iridium silicide Ir2Si (space group #194), 5 GPa / r2SCAN meta-GGA / calculated band gap 0.00 eV
scandium indium oxide ScInO3 (space group #155), +1% [1-100] uniaxial strain / HSE06 hybrid DFT / calculated band gap 4.47 eV
CSiO4 (space group Imm2) / r2SCAN meta-GGA / calculated band gap 6.06 eV
barium titanium lead oxide Ba2TiPbO6 (space group #225) / optB88-vdW / calculated band gap 1.19 eV
LaCuOSe (space group #129) / HSE06 hybrid DFT / calculated band gap 2.74 eV [observed: band gap = 2.8 eV (direct)]
strontium vanadium rhenium oxide Sr2VReO6 (space group #225) / AM05 / calculated band gap 0.00 eV
Ga2Al2P3As (space group #38) / DFT (PBEsol) / calculated band gap 1.22 eV
CdZnSn2O6 (space group R3), R3 order with 23% unlike pairs / PBEsol0 / calculated band gap 2.05 eV
orthorhombic Ba2SiO4 / r²SCAN+D3(BJ) / calculated band gap 5.44 eV
indium gallium aluminum phosphide InGa2AlP4 (space group #8), 1.5 GPa / HSE06@PBE / calculated band gap 2.18 eV
SnGe2SiO8 (space group #143), 5 GPa / HSE06@PBE / calculated band gap 4.95 eV
hexagonal WC, 12 GPa / r2SCAN meta-GGA / calculated band gap 0.00 eV [observed: WC (P-6m2) at ambient pressure: band gap = 0 eV (a metal, no gap)]
CdHgZnS3 (space group P3m1) / GW (G₀W₀@PBE) / calculated band gap 1.16 eV
rocksalt SnSe (space group #225), under biaxial strain of +1.5% in the (001) plane, other dimensions fixed / r2SCAN meta-GGA / calculated band gap 0.00 eV [observed: unstrained SnSe (phase not stated): band gap = 0.9 eV (indirect, bulk)]
Sc2InGaO6 (space group P-3m1), +1.6% biaxial strain in the (0001) plane / rSCAN / calculated band gap 2.51 eV
B2 CoAl (space group #221), 9 GPa / r2SCAN meta-GGA / calculated band gap 0.00 eV [observed: CoAl (Pm-3m) at ambient pressure: band gap = 0 eV (metallic, no gap)]